GGA-PBEsol gives CaMn2P2 [I4/mmm, tetragonal] (alternating spin-up and spin-down (100) planes) a density of 4.919 g/cc and a mean nearest-neighbour (NN) spacing of 2.372 Å.

GGA-PBEsol gives Au2MnSiS3Te [Cm, monoclinic] a density of 6.702 g/cc, a mean nearest-neighbour (NN) spacing of 2.293 Å, a cell length a of 8.042 Å, a unit cell dimension b of 7.919 Å, a unit-cell parameter c of 6.755 Å and a β angle of the conventional unit cell of 126.2 degrees.